Calculated properties

compound  system  method  remark  isotropic C-13 hyperfine coupling of the atom with the most spin (charge state +1) [MHz]
interstitial C near the interface of SiO2 on the polar faces of 4H-SiC  0.5 Å into the 4H-SiC from interface 1, the Si face, (0001), of 4H-SiC against SiO2, bonded to 2 C + 1 Si at charge +2, bonded to 1 C + 3 Si at charge -2  DFT-HSE06  one site in one model; this method missed its lab check  116.5